Computed values

Formula, Symmetry, Theory, Result, measured
SnBr2, "Pnma, orthorhombic", HSE06, "theoretical smallest direct band-gap energy E_g,dir 3.29 eV", band gap = 3.4 eV
KCaP, P63/mmc, HSEsol, "theoretical smallest direct band-gap energy E_g,dir 2.03 eV; mass per unit volume 2.48 g/cm^3; formation energy ΔE_cp relative to the most competing phases 107 meV atom⁻¹", -
SrBe4O5, C2, r2SCANh, "theoretical smallest direct band-gap energy E_g,dir 5.93 eV", -
CaCdSi2O6, "C2/c, monoclinic", HSE06, "theoretical smallest direct band-gap energy E_g,dir 5.63 eV", -
LiAuI2, "P-42m, tetragonal", HSE06, "theoretical smallest direct band-gap energy E_g,dir 2.56 eV", -
KNiAsO4, "R-3, rhombohedral", HSE06, "theoretical smallest direct band-gap energy E_g,dir 4.78 eV", -
Ag2TeO4, "Cmmm, orthorhombic", HSE06, "theoretical smallest direct band-gap energy E_g,dir 1.21 eV", -
scheelite-type AgReO4, -, r2SCANh, "theoretical smallest direct band-gap energy E_g,dir 3.52 eV; theoretical electronic band gap E_g with SOC included 3.32 eV; mass per unit volume 7.11 g/cm^3; formation energy ΔE_cp relative to the most competing phases -162 meV atom⁻¹", density = 6.933 g/cm³
KSrMgF5, "P4/nmm, tetragonal", HSE06, "theoretical smallest direct band-gap energy E_g,dir 8.55 eV", -
Cs2SrCaBi2, P-4m2, HSE06, "theoretical smallest direct band-gap energy E_g,dir 1.64 eV", -
Cs3Ba2Pa3O11, "P4/mmm, tetragonal", HSE06, "theoretical smallest direct band-gap energy E_g,dir 3.84 eV", -
SrAl2S4, "Fdd2, orthorhombic", HSE06, "theoretical smallest direct band-gap energy E_g,dir 4.35 eV", -
PNH3Cl3, "P2_1/m, monoclinic", r2SCAN+D4, "theoretical smallest direct band-gap energy E_g,dir 3.84 eV", -
LiAgNi2F6, "Immm, orthorhombic", HSE06, "theoretical smallest direct band-gap energy E_g,dir 4.21 eV", -
Cs2TiF6, "Fm-3m, cubic", HSE06, "theoretical smallest direct band-gap energy E_g,dir 7.35 eV", -
NaMgAs, "P4/nmm, tetragonal", PBE, "theoretical smallest direct band-gap energy E_g,dir 0.95 eV", -